Simulation summary

crystal  symmetry  system  theory  remark  result
TlSe-type InGaTe2  I4/mcm, tetragonal  (110) biaxial strain, ε = +1%  r2SCAN meta-GGA  -  mean atomic volume 31.3 Å3/atom
PdPtZn10  C2/m, monoclinic  -  HSE06 hybrid DFT  -  near-Fermi-level density of states (DOS, window half-width ≈ 0.4 eV) 0.210 states/eV per atom
RbMgSbI6  P312, trigonal  -  GGA-PBEsol  -  C33 8.18 GPa; C44 4.48 GPa; VRH Poisson's ratio 0.323; speed of sound (longitudinal, polycrystalline) 1.935 km/s; vt (polycrystal) 0.989 km/s; elastic Debye temperature θD 92.88 K
Mo6RuAlC4  P-6m2, hexagonal  -  GGA-PBEsol  doubtful  ρph(300 K) in the ab plane 60.92 micro-ohm cm; c-axis resistivity due to electron-phonon scattering at 300 K 251.6 micro-ohm cm; electron-phonon coupling strength λ 1.223; 300 K electron mean free path 1.384 nm
Sc2Si2Se7  C2/m, monoclinic  -  SCAN+rVV10  -  direction-averaged hole mass mh (harmonic mean) 0.494 mₑ
Ba2PbSnSe3S  Pm, monoclinic  -  GGA-PBEsol  without LO-TO splitting  ω_max(Γ) 189 cm-1
Ba2Zn  Amm2  on the lattice of Ba2Au  DFT-LDA  -  near-Fermi-level density of states (DOS, window half-width ≈ 0.2 eV) 0.983 states/eV per atom; ⟨vF⟩ 2.563 10⁵ m/s; Drude plasma energy ħω_p averaged over directions 1.777 eV; directionally averaged resistivity–mean free path product 46.58 10⁻¹⁶ Ω m²
KLiCdO2  C2/m  -  r2SCAN meta-GGA  -  average of the 8 shortest interatomic distances from the K site 2.878 Å